Computed values

crystal & symmetry & theory & remark & result \\
\hline
Ga$_8$Zn$_3$Ag$_2$ & #65 & r2SCAN meta-GGA & - & Drude plasma energy ħΩ_p 6.73 eV; rms Fermi velocity ⟨v_F²⟩^(1/2) 9.60 ×10⁵ m/s; product of resistivity and mean free path 11.1 ×10⁻¹⁶ Ω m²; min. plasma freq. 6.13 eV; maximum plasma energy ħω_p 7.38 eV; resistivity × MFP along the best axis 9.17 ×10⁻¹⁶ Ω m² \\
La$_2$GeSi & #36 & r2SCAN meta-GGA & - & mean imaginary part of the interband dielectric function from 800 to 2500 nm 21 \\
SnCuPtRh & #216 & r2SCAN meta-GGA & - & N(E$_F$) with SOC 0.68 per eV per atom \\
Hf$_5$ScN$_6$ & #12 & r2SCAN meta-GGA & - & C$_{44}$ 203 GPa; C$_{55}$ 201 GPa; C$_{66}$ 172 GPa; C$_{15}$ -41.5 GPa; C$_{25}$ 43.4 GPa; C$_{35}$ -2.9 GPa \\
Hf2CuGa3 & R-3m & r2SCAN meta-GGA & - & Drude plasma energy ħΩ_p 3.67 eV; rms Fermi velocity ⟨v_F²⟩^(1/2) 3.99 ×10⁵ m/s; product of resistivity and mean free path 15.8 ×10⁻¹⁶ Ω m²; min. plasma freq. 3.38 eV; maximum plasma energy ħω_p 3.81 eV; resistivity × MFP along the best axis 14.9 ×10⁻¹⁶ Ω m² \\
tetragonal B14Ho4Ni & P4/mnc, no. 128 & r2SCAN meta-GGA & - & ΔH$_f$ -0.7 eV per atom \\
PrScB$_2$O$_6$ & #148 & r2SCAN meta-GGA & 4f levels left out & calculated smallest direct band-gap energy E$_g$,dir 5.10 eV \\
C$_{13}$H$_{14}$Cl$_2$F$_6$N$_3$P & #2 & r²SCAN+rVV10 & - & C 2p orbital occupancy per atom 2.8; centroid of the occupied C 2p PDOS (E$_{VBM}$ = 0) -4.97 eV; H 1s orbital occupancy per atom 0.7; centroid of the occupied H 1s PDOS (E$_{VBM}$ = 0) -5.72 eV; P 3p orbital occupancy per atom 0.8; centroid of the occupied P 3p PDOS (E$_{VBM}$ = 0) -7.78 eV \\
Ir$_3$NiMg$_2$Ge$_4$ & #115 & r2SCAN meta-GGA & - & real part of the relative permittivity at 633 nm -2.9; imaginary part of the dielectric constant at a wavelength of 633 nm 21 \\
CuPd$_2$Zr$_3$ & #123 & r2SCAN meta-GGA & - & Im ε$_{inter}$ at ħω = 0.5 eV 126; Im ε$_{inter}$ at ħω = 0.75 eV 62; Im ε$_{inter}$ at ħω = 1 eV 35; Im ε$_{inter}$ at ħω = 1.25 eV 24; Im ε$_{inter}$ at ħω = 1.5 eV 19; Im ε$_{inter}$ at ħω = 2 eV 10 \\
C$_{11}$H$_{14}$BCoF$_4$ & #9 & r²SCAN+rVV10 & - & calculated smallest direct band-gap energy E$_g$,dir 2.79 eV \\
Sn$_3$ZnAg$_{12}$ & #123 & r2SCAN meta-GGA & - & shortest Ag–Ag bond length 2.82 angstrom; closest Ag–Zn contact distance 2.82 angstrom; closest Ag–Sn contact distance 2.97 angstrom \\
C8H10N8O2 & P21/c & r²SCAN+rVV10 & - & average C Bader charge 0.26 e; average H Bader charge 0.40 e; average O Bader charge -1.27 e; average N Bader charge -0.45 e \\
AuV$_4$C$_2$As & #187 & r2SCAN meta-GGA & - & bulk modulus B$_0$ 206 GPa \\
AlNiScN & #129 & r2SCAN meta-GGA & - & real part of the relative permittivity at 633 nm 2.8; imaginary part of the dielectric constant at a wavelength of 633 nm 11 \\
Ta2NbIn & P4/mmm & r2SCAN meta-GGA & - & unscreened Drude plasma frequency ħω_p 3.80 eV; lowest bare plasma energy over all polarisations 3.45 eV; energy of the lowest-lying plasmon 19.31 eV; solar absorptance of an opaque sample 41 %; T$_{lum}$ (film thickness 10 nm) 17 %; width of the energy range where the principal components of Re ε differ in sign 0.00 eV \\
NpMgKCl$_6$ & #163 & r²SCAN+rVV10 shifted to the HSE06 gap & - & long-wavelength refractive index 1.64; high-frequency dielectric constant 2.70; 589 nm refractive index 1.66; optical birefringence (λ → ∞) 0.040; birefringence Δn at 589 nm 0.045; Abbe number (ν$_d$) 46 \\
AuPd$_3$Y$_4$ & #25 & r2SCAN meta-GGA & - & average Bader volume of Y 16.2 Å^3; average Bader volume of Pd 28.7 Å^3; average Bader volume of Au 30.8 Å^3 \\
C$_{12}$H$_{10}$Br$_2$FeN$_2$O$_6$ & #14 & r²SCAN+rVV10 & - & net magnetic moment μ 0.1 μB per atom \\
CsZn2SbBr8 & R-3 & r²SCAN+rVV10 & - & m$_e$* 0.93 m0 \\
Ga$_2$Mn$_2$S$_5$ & #164 & r²SCAN+rVV10 & - & Mn 3d orbital occupancy per atom 5.3; centroid of the occupied Mn 3d PDOS (E$_{VBM}$ = 0) -2.83 eV; Ga 4s orbital occupancy per atom 1.0; centroid of the occupied Ga 4s PDOS (E$_{VBM}$ = 0) -9.07 eV; Ga 4p orbital occupancy per atom 1.7; S 3p orbital occupancy per atom 4.8 \\
In$_2$NaKBr$_8$ & #119 & r²SCAN+rVV10 & - & centroid of the occupied Br 4p PDOS (E$_{VBM}$ = 0) -0.91 eV \\
Ti$_3$CrLa$_3$O$_{12}$ & #1 & r²SCAN+U shifted to the HSE06 gap & - & principal refractive index at 589 nm approximately along b* 2.31; refractive index (589 nm, 15° from c) 2.33; RI at 589 nm (vibration direction 16° from a) 2.33 \\
Sc2CoNi2 & Immm & r2SCAN meta-GGA & - & electric field gradient V$_{zz}$ at Sc -2.96 ×10²¹ V/m²; quadrupole asymmetry parameter for scandium 0.30; size of the Sc NMR quadrupolar coupling C$_Q$ 15.8 MHz; position of the highest-frequency peak in the scandium NQR spectrum 3.35 MHz; electric field gradient V$_{zz}$ at Co 2.21 ×10²¹ V/m²; quadrupole asymmetry parameter for cobalt 0.71 \\